Simulation summary

1. orthorhombic intermetallic MgAl₂(100) (Cmcm), 8.3 Å film: PBE (remark: doubtful) density of states within about 0.2 eV of the Fermi energy 0.358 states/eV per atom
2. tetragonal intermetallic TiCo₂Al (P4/mmm), neutral aluminum-site vacancy, 32-atom cell: PBEsol average outward relaxation of the first-neighbor shell around the defect -0.013 angstrom, displacement d_max of the most displaced host atom 0.118 angstrom
3. tetragonal MoN (molybdenum nitride) (I4/mmm): PBEsol density of states within about 0.2 eV of the Fermi energy 0.446 states/eV per atom, Fermi-surface average of vF 4.899 10⁵ m/s
4. BaCl2, (001) film, about 9 Å thick, with F for the outermost Cl: PBEsol ionization potential (IP) 6.14 eV
5. monoclinic BiSb₃SeTe₅(010) (Cm), 4.3 Å film: PBE+D3(BJ) (remark: doubtful: it includes the strain energy of another functional's geometry) surface energy per unit area 0.51 J/m2
6. rhombohedral GeSiCSn (R3m), neutral silicon-site vacancy, 28-atom cell: PBE displacement d_max of the most displaced host atom 0.440 angstrom
7. Ca2TiSnO6 (P4/mmm): MACE-MPA-0+D3(BJ) (machine-learned potential) elastic stiffness coefficient c44 84.83 GPa, largest normal-mode wavenumber at the simulation cell's Brillouin-zone center 832.8 cm-1
8. monoclinic ordered Mg₀.₆Zn₀.₄O(100) (C2/m), 17.3 Å film: rigid-ion Morse (force field) surface energy per unit area 2.78 J/m2
9. delafossite PdCoO₂(112̄0) (R3̄m), 7.0 Å film: LDA density of states within about 0.2 eV of the Fermi energy 0.631 states/eV per atom
10. triclinic Ge₄SnSiN₈ (P1): PBE avg. distance from Sn to its 4 NNs 2.020 angstrom
11. trigonal LiInTe₂ (lithium indium telluride) (P3m1), (112̄0) slab, 6.8 Å film: HSE06+D3(BJ) calculated direct band gap 2.093 eV; vs experiment: bulk LiInTe2 (chalcopyrite, I-42d): band gap 1.46 eV
12. cubic intermetallic YRuBi(110) (F4̄3m), 11.8 Å film: PBE vacuum work function 3.55 eV